DFT results

* Sr2MgUS5 (Cmc21): HSE06 calculated band gap 2.34 eV
* tetragonal La<sub>15</sub>In<sub>4</sub>Ga (P4/mmm, #123): r²SCAN calculated band gap 0.00 eV
* monoclinic GdHfF<sub>7</sub> (P2<sub>1</sub>, #4): HSE06 calculated band gap 9.18 eV
* Rb2PbHg2Te4 (C2/m): HSE06 calculated band gap 1.11 eV
* cubic Sc<sub>2</sub>GaS<sub>4</sub> (Fd-3m, #227): HSE06 calculated band gap 0.00 eV
* monoclinic Pd<sub>2</sub>ScF<sub>8</sub> (C2/m, #12): r²SCAN calculated band gap 0.00 eV
* monoclinic Pd<sub>7</sub>Pt<sub>3</sub> (C2/m, #12): r²SCAN calculated band gap 0.00 eV
* rhombohedral Ho<sub>7</sub>PtI<sub>12</sub> (R-3, #148): HSE06 (remark: 4f levels left out) calculated band gap 0.48 eV
* K2OsO2Cl4 (I4/mmm): HSE06 calculated band gap 3.34 eV
* tetragonal CeThPt<sub>6</sub> (P4/mmm, #123): r²SCAN calculated band gap 0.00 eV
* tetragonal W<sub>2</sub>MnRh<sub>9</sub> (P4/mmm, #123): r²SCAN calculated band gap 0.00 eV
* InGaSnF6 (P3m1): HSE06 calculated band gap 3.88 eV